formula, system, theory, remark, result
α-cristobalite SiO₂(101) with a single-silanol density of 4.9 nm⁻², "reaction O-AlH2(NMe3)* + NH3 → O-AlH(NH2)(NMe3)* + H2 (co-reactant's ligand exchange; following O-H* + AlH3(NMe3) → O-AlH2(NMe3)* + H2; the grafted Al is bonded to one O of the surface), cell area 1.63 nm²", r2SCAN+rVV10, this method missed its lab check on barriers; a barrierless path may exist, activation barrier (from the adsorbed state) 0.47 eV; transition-state energy (relative to the separated reactants) -0.26 eV; reverse barrier (from the adsorbed products) 0.80 eV
OH-passivated Si(111) with one OH per outermost Si atom, "etch step (*Si)3Si(OH) + HF(g) + H2O(g) → (*Si)3SiF + H2O(g) + H2O(g) (HF replacing OH, with H2O as the proton's relay), cell area 1.15 nm²", HSE06-D3(BJ)//r2SCAN+rVV10, r2SCAN+rVV10 missed its lab check on barriers; a higher saddle may lie on the way, "activation barrier (from the adsorbed state) 1.03 eV; transition-state energy (relative to the separated reactants) -0.60 eV; reverse barrier (from the adsorbed products) 0.78 eV; overall barrier (largest rise from any state to a later one, desorption included) 1.37 eV"
"germanium (100)-(2×1) surface, dimer dangling bonds each saturated by one H", "reaction Ge-H* + BCl3 → Ge-Cl* + BHCl2 (ligand's swap with surface hydrogen), 1.28 nm² supercell", ωB97M-V//r2SCAN+rVV10, not checked against measurements, "activation barrier (from the adsorbed state) 0.48 eV; transition-state energy (relative to the separated reactants) 0.23 eV; reverse barrier (from the adsorbed products) 0.68 eV; overall barrier (largest rise from any state to a later one, desorption included) 0.48 eV"
(0001) surface of β-Si₃N₄ terminated by NH₂ (6.0 nm⁻²) and NH (6.0 nm⁻²), "etch step (*N)2(*NH)Sn(NH2) + HF(g) → (*N)2(*NH)SnF + NH3(g) (HF replacing NH2; Sn in place of the reacting Si atom), cell area 1.50 nm²", r2SCAN+rVV10, this method missed its lab check on barriers, activation barrier (from the adsorbed state) 0.27 eV; transition-state energy (relative to the separated reactants) -0.63 eV; reverse barrier (from an intermediate) 0.34 eV